GGA-PBEsol gives SnGe2Si3C2 in Cm a volume of 16.7 Å³/atom.
HSE gives ZrPS in C2/m a density of states within about 0.4 eV of the Fermi level of 0.119 states/eV per atom.
HSEsol gives the FeNi5 (010) surface in Cmmm (5.2 Å film) a computed band gap of 0.00 eV.
SCAN+rVV10 gives substitutional silicon on the carbon site (Si_C) (site 1 of 6) in Ta2Mo3CrC6 in P3m1 (1 in 24) a density of states within about 0.4 eV of the Fermi level of 0.445 states/eV per atom.